CaNiAl9 [P6_3/mmc, hexagonal]; r²SCAN; ΔEf -0.25 eV atom⁻¹
Ca2LaNi4Ga2 [C2/m]; r²SCAN; ΔEf -0.41 eV atom⁻¹